Computed values

- the gas-phase reaction [Sc(iPr)3]2 → 2 Sc(iPr)3: ωB97M(2)//PBE0-D3(BJ) (remark: not checked against measurements) dissociation enthalpy at 298 K 200.4 kJ mol⁻¹
- gas-phase reaction [Mo(NH2)5]2 → 2 Mo(NH2)5: PBE0-D3(BJ) (remark: not checked against measurements; a ground state's spin is unsure) dissociation enthalpy at 298 K 54.3 kJ mol⁻¹, reaction entropy at 298 K and 1 bar 213 J/(mol K)
- the gas-phase reaction [Li(OH)]2 → 2 Li(OH): r2SCAN-D4//PBE0-D3(BJ) (remark: not checked against measurements) dissociation enthalpy at 298 K 256.4 kJ mol⁻¹
- the gas-phase reaction Zr2F8 → 2 ZrF4: r2SCAN-D4//PBE0-D3(BJ) (remark: not checked against measurements) enthalpy of dissociation at 298 K 94.9 kJ mol⁻¹
- gas-phase reaction [AlCl2(NH2)]2 → 2 AlCl2(NH2): CCSD(T)//PBE0-D3(BJ) (remark: not checked against measurements) dissociation enthalpy at 298 K 276.6 kJ mol⁻¹
- gas-phase reaction Al2H2(CH3)4 → 2 AlH(CH3)2: ωB97M-V//PBE0-D3(BJ) (remark: not checked against measurements) enthalpy of dissociation at 298 K 139.2 kJ mol⁻¹
- gas-phase reaction [Ga(vinyl)Cl2]2 → 2 Ga(vinyl)Cl2: PBE0-D3(BJ) (remark: not checked against measurements) dissociation enthalpy at 298 K 92.3 kJ mol⁻¹, reaction entropy at 298 K and 1 bar 184 J/(mol K)
- gas-phase reaction [ScH3]2 → 2 ScH3: ωB97M-V//PBE0-D3(BJ) (remark: not checked against measurements; unsure, as CCSD(T) disagrees) dissociation enthalpy at 298 K 236.7 kJ mol⁻¹, ΔG (298 K, 1 bar) 182 kJ mol⁻¹, ΔG (500 K, 1 bar) 145 kJ mol⁻¹, ΔG (700 K, 1 bar) 108 kJ mol⁻¹